| crystal | space group | case | theory | remark | result |
|---|---|---|---|---|---|
| beta-Ga2O3 | C2/m | Zn on Ga's site next to interstitial H, on the Ga site with 4 O neighbours at a mean 1.84 Å, net spin 1 μB at charge +1 and 0 μB at charge 0 | DFT-HSE06 | such barriers missed their lab check, and real ones can be far lower | classical electron capture barrier at charge +1 from the configuration coordinate diagram 0.69 eV |
| ordered Hf0.5Zr0.5O2 | Pc | Ti substitutional on Hf, spin state with total moment 1 μB for defect charge -1 and 2 μB for defect charge -2 | DFT-HSE06 | such barriers missed their lab check, and real ones can be far lower | classical electron capture barrier at charge -1 from the configuration coordinate diagram 0.03 eV; activation barrier for capture of an electron at charge -1, Marcus model 0.04 eV |
| monoclinic HfO2 | P21/c | vacancy of O next to interstitial H, on the O site with 3 Hf neighbours at a mean 2.08 Å, net spin 0 μB at charge +3 and 1 μB at charge +2 | DFT-HSE06 | one charge is never the lowest (negative U); the pair isn't bound at some charges; such barriers missed their lab check, and real ones can be far lower | classical electron capture barrier at charge +3 from the configuration coordinate diagram 0.21 eV; activation barrier for capture of an electron at charge +3, Marcus model 0.16 eV |
| beta-trisilicon tetranitride | - | complex formed by a Si-on-N antisite and an Al substitutional on Si, 3-coordinate N site, mean N–Si bond length 1.73 Å, spin-only moments 1 μB (charge +1) and 0 μB (charge 0) | DD-r²SCAN | one charge is never the lowest (negative U); the pair isn't bound at some charges; such barriers missed their lab check, and real ones can be far lower | classical barrier to hole trapping by the defect in charge state 0, from configuration-coordinate curves 0.80 eV; Marcus-theory energy barrier to hole capture, initial charge 0 0.40 eV |
| 4H-carborundum | - | Y substitutional on Si, quasi-cubic Si site, spin moment 1 μB in charge state 0 and 0 μB in charge state -1 | DFT-r2SCAN | such barriers missed their lab check, and real ones can be far lower | classical electron capture barrier at charge 0 from the configuration coordinate diagram 1.91 eV; activation barrier for capture of an electron at charge 0, Marcus model 2.36 eV; Marcus-theory energy barrier to hole capture, initial charge -1 0.03 eV |
| α-quartz silicon(IV) oxide | - | complex formed by a missing O atom and an Al substitutional on Si, spin state with total moment 1 μB for defect charge 0 and 0 μB for defect charge -1 | DFT-r2SCAN | one charge is never the lowest (negative U); such barriers missed their lab check, and real ones can be far lower | classical electron capture barrier at charge 0 from the configuration coordinate diagram 0.36 eV; activation barrier for capture of an electron at charge 0, Marcus model 0.51 eV; classical barrier to hole trapping by the defect in charge state -1, from configuration-coordinate curves 0.48 eV; Marcus-theory energy barrier to hole capture, initial charge -1 0.12 eV |
| elemental silicon | - | complex formed by a substitutional N atom and a substitutional Au atom, spin state with total moment 2 μB for defect charge 0 and 1 μB for defect charge -1 | HISS | the spin is unsure; from an extrapolated curve; such barriers missed their lab check, and real ones can be far lower | classical electron capture barrier at charge 0 from the configuration coordinate diagram 0.20 eV; classical barrier to hole trapping by the defect in charge state -1, from configuration-coordinate curves 0.73 eV |
| wurtzite GaN | P63mc | As on N's site next to interstitial N, net spin 1 μB at charge +2 and 0 μB at charge +1 | HISS | it has rearranged away from the named sites; one charge is never the lowest (negative U); the pair isn't bound at some charges; such barriers missed their lab check, and real ones can be far lower | classical electron capture barrier at charge +2 from the configuration coordinate diagram 1.33 eV; activation barrier for capture of an electron at charge +2, Marcus model 1.42 eV; Marcus-theory energy barrier to hole capture, initial charge +1 0.22 eV |
| anatase titanium(IV) oxide | I41/amd | Co substitutional on Ti, M_tot = 1 μ_B at q = 0, M_tot = 2 μ_B at q = -1, metastable state at q = -1 | DD-r²SCAN | the same atoms are lower as another defect; a lower electronic state was found; the host also self-traps holes; such barriers missed their lab check, and real ones can be far lower | classical barrier to hole trapping by the defect in charge state -1, from configuration-coordinate curves 0.15 eV; Marcus-theory energy barrier to hole capture, initial charge -1 0.09 eV |
| monoclinic indium gallium zinc oxide | P2/m | complex formed by a F interstitial defect and a F substitutional on O, no cation disorder, O site with first shell of 2 Ga + 2 Zn at mean distance 1.99 Å, net spin moment 1 μB in charge state +1 and 0 μB in charge state 0 | DD-r²SCAN | such barriers missed their lab check, and real ones can be far lower | classical electron capture barrier at charge +1 from the configuration coordinate diagram 0.22 eV |
| gallium monoarsenide | - | Ti interstitial defect, spin state with total moment 2 μB for defect charge +2 and 3 μB for defect charge +1 | DFT-HSE06 | from an extrapolated curve; such barriers missed their lab check, and real ones can be far lower | classical barrier to hole trapping by the defect in charge state +1, from configuration-coordinate curves 0.53 eV |
| wurtzite ZnO | P63mc | Au on Zn's site, net spin 0 μB at charge +1 and 1 μB at charge 0 | DFT-HSE06 | a lower electronic state was found; one vibration describes it poorly; such barriers missed their lab check, and real ones can be far lower | classical electron capture barrier at charge +1 from the configuration coordinate diagram 0.06 eV; activation barrier for capture of an electron at charge +1, Marcus model 0.00 eV; classical barrier to hole trapping by the defect in charge state 0, from configuration-coordinate curves 0.01 eV; Marcus-theory energy barrier to hole capture, initial charge 0 0.05 eV |